Calculated properties

Within r²SCAN on r²SCAN+rVV10 geometries, a C atom (in C5H5O3Ru; bonded to H, O and 2 C; one of 2 alike) of the adsorbed product of the step O-Ru(C5H5)* + O3 → O-Ru(C5H5O3)* (earlier: RuCp2 binds at O-H and loses Cp as CpH) on low-cristobalite SiO$_2$ (101) facet terminated by single silanols at 4.9/nm² (areal coverage of 0.61 per square nanometer) (remark: the product may have lower forms) is found to have a Bader atomic charge q(C) in the electronic ground state of 0.44 e, a Q$_{Bader}$ of C (final state, incl. core-hole charge) of -0.56 e and a number of electrons gained by the adsorbate on core-hole formation from Bader analysis, which overestimates the charge transfer of 0.15. Ba-doped monoclinic Hf$_{0.5}$Zr$_{0.5}$O$_2$ (P21/c) with Ba on 6.25% of cation sites and charge-compensating vacancies on 3.12% of O sites (on a (001) polar-phase template at 0% epitaxial strain, in its own energetically favored orientation, one Hf$_{15}$Zr$_{15}$Ba$_2$O$_{62}$ quasirandom configuration) was studied in r²SCAN+rVV10 (remark: not checked against measurements), where its mean static k value at fixed strain equals 19.0, its static relative permittivity perpendicular to the film plane, strain held fixed, long axis along the normal and twofold axis lying in the plane equals 16.5, its mean electronic dielectric constant equals 4.72, its lowest principal static κ at fixed strain equals 15.8, its second-largest principal static permittivity at constant strain equals 20.4 and its highest principal component of the static clamped-strain permittivity equals 20.8. Cr at the Σ5 (210)[001] symmetric tilt grain boundary in bcc Mo (substituting on the most compressed Mo site, one solute atom per 0.89 nm²) was studied in DFT (r2SCAN) (remark: this method missed its lab check), where its solute binding energy relative to a substitutional site in bulk Mo, negative if bound equals -0.33 eV. Within binary-encounter-Bethe (BEB) theory on Hartree-Fock orbitals with an ωB97M-V threshold, gaseous Ga(OMe)2 (name: dimethoxogallium) (remark: this method missed its lab check) is found to have a maximum total ionisation cross section by electron impact of 11.4 Å². A Mo$_\text{Al}$ center in alpha-aluminium oxide (R-3c) (charge 0, spin 3/2, about C3 symmetry, nucleus: Al with 6 O at 1.84 to 2.02 Å, 2.7 Å from the atom with the most spin) was studied in r²SCAN on HSE06 geometries, where its ²⁷Al quadrupolar coupling constant equals 3.54 MHz and its ∫(ρ↑ − ρ↓) dV over the atom's Voronoi cell equals 0.004 electrons. Within optB88-vdW//rev-vdW-DF2, the elementary step NH$_3$* → NH$_2$* + H* on EtCp-covered Rh(211) (1.7 EtCp nm⁻²) (1.78 nm² of surface per periodic cell) (remark: not checked against measurements) is found to have an energy of reaction with all species adsorbed separately of -0.37 eV. Within r²SCAN+rVV10, a surface Ta atom (bonded to 5 N, and to C of the adsorbate; 0.5 Å below the adsorbate-free surface's top heavy atom; one of 2 alike) beside intact adsorbed Ru(EtCp)2 on distorted cubic TaN(100) without adsorbates (areal coverage of 0.65 per square nanometer) (remark: the thin slab distorts; the surface is metastable, as it has a lower form; a lower magnetic state wasn't used; partly dissociated, with a bond stretched by over 18%; a bond of the surface opens) is found to have a shortest Ta–N bond of 2.16 Å, a length of the longest tantalum–nitrogen bond of 2.30 Å and a distance from surface Ta to the bonded C atom of the adsorbate of 2.27 Å. Within DFT (r2SCAN), an O atom (bonded to 3 Ga; 3.75 Å from the defect) at an O vacancy holding two H (charge +2; as one H on metal and a hydroxyl; the missing O was bonded to 3 Ga; nearest metals Ga at 1.7 Å, Ga at 2.1 Å, Ga at 2.9 Å, Ga at 3.3 Å and Ga at 3.4 Å) in glassy Ga$_2$O$_3$ (remark: such values missed their lab check; a learned potential made the glass) is found to have a ¹⁷O C_Q of 6.15 MHz and an electric-field-gradient (EFG) asymmetry η of 0.68. Within DFT (r2SCAN), F diffusion along the Σ5(310)[001] symmetric tilt GB in bcc W (remark: this method missed its lab check) is found to have a segregation energy from the W lattice interior, most stable bulk site as reference (negative = stable segregation) of -2.91 eV. An O atom (of a hydroxyl; neighbours Zn at 1.97 Å (which has 4 O), Zn at 2.19 Å (5 O); H at 0.976 Å; 0.98 Å from the defect) at interstitial H (charge -1; as a hydroxyl; nearest metals Zn at 2.4 Å, Zn at 2.5 Å, Zn at 2.5 Å, Zn at 2.5 Å and In at 3.1 Å) in amorphous In-Zn mixed oxide with a molar In-to-Zn ratio of 1:2 was studied in LAK on r²SCAN geometries (remark: such values missed their lab check; a learned potential made the glass; it may ionize in a larger cell; metals trap two of the electrons, and in HSE06 such forms are almost never as stable as charge +1; includes a lasting rearrangement of the glass), where its ¹⁷O C_Q equals -5.83 MHz and its electric-field-gradient (EFG) asymmetry η equals 0.60. Within DFT (r2SCAN), a W$_\text{Mo}$ center in Mo$_3$Al (Pm-3n) (remark: not checked against measurements) is found to have a heat of solution of tungsten (references: bulk W and bulk Mo) of 0.23 eV. interstitial H near the interface of Hf0.5Zr0.5O2/SiO2 on Si(001) (1.3 Å into the amorphous SiO2 from interface 1, the upper (001) face of Si against SiO2, bonded to 1 Si at charge +1, bonded to 1 Si at charge -1) was studied in hybrid DFT (HSE06) (remark: one site in one model; its rebonding leaves an atom further out short of a bond; not converged with the cell's size; this method missed its lab check), where its vertical CTL (0 → +1) referenced to the Si VBM equals 0.19 eV, its structural relaxation energy after vertical charging, q = 0 to q = +1 equals 0.15 eV and its mass-weighted distortion ΔQ (+1/0) equals 2.1 amu^½ Å. An O atom (bonded to 2 In and 2 Zn; 2.99 Å from the defect) at an O vacancy holding one H (charge -1; as H on metal; the missing O was bonded to 3 In and 1 Zn; nearest metals In at 1.6 Å, In at 2.0 Å, Zn at 2.3 Å, In at 2.7 Å and In at 3.6 Å) in amorphous In-Zn mixed oxide with a molar In-to-Zn ratio of 1:3 was studied in DFT (r2SCAN) (remark: not checked against measurements; a learned potential made the glass; it may ionize in a larger cell; metals trap two of the electrons, and in HSE06 such forms are almost never as stable as charge +1; without the cell's charged background, about 0.2 eV higher per unit of positive charge; with the core hole its sign may differ), where its initial-state oxygen 1s core-electron binding energy minus its mean value in the film without defects equals -0.11 eV and its change in the atom's initial-state O 1s binding energy on introducing the defect equals -0.07 eV. The reaction Zn(CH3COO)2* → Zn vacancy + Zn(CH3COO)2(g) at a top Zn atom (originally bonded to 5 F) on (110) ZnF$_2$ (simulation cell with a 1.65 nm² cross-section parallel to the surface) was studied in HSE06-D3(BJ)//r²SCAN+rVV10 (remark: not checked against measurements; a state may be metastable), where its desorption energy of the volatile etch product equals 3.88 eV. Si$_\text{Hf}$-Nb$_\text{Hf}$ in monoclinic hafnium dioxide (charge -2, spin 1/2, about C1 symmetry, nucleus: O with 3 Hf at 2.07 to 2.13 Å, 3.94 Å from the atom with the most spin) was studied in r²SCAN on HSE06 geometries (remark: may be spin-contaminated; in a test radical the isotropic part was over 25% off the all-electron value), where its isotropic hyperfine interaction with the oxygen-17 nucleus equals 44.6 MHz and its uniaxial hyperfine constant b of the oxygen-17 nucleus (A∥ = a + 2b) equals 4.45 MHz. one Bi adatom at the triangular-microfaceted B step of the Al(111) surface was studied in transition-state theory on PBEsol with r²SCAN+rVV10's prefactor (remark: the same calculation in r2SCAN+rVV10 missed its lab check on barriers), where its hop-over (roll-over) step-descent rate per path at 25 °C equals 290000 s⁻¹, its hop-over (roll-over) step-descent rate per path at 100 °C equals 6.2e+06 s⁻¹, its hop-over (roll-over) step-descent rate per path at 250 °C equals 2.1e+08 s⁻¹ and its hop-over (roll-over) step-descent rate per path at 400 °C equals 1.5e+09 s⁻¹.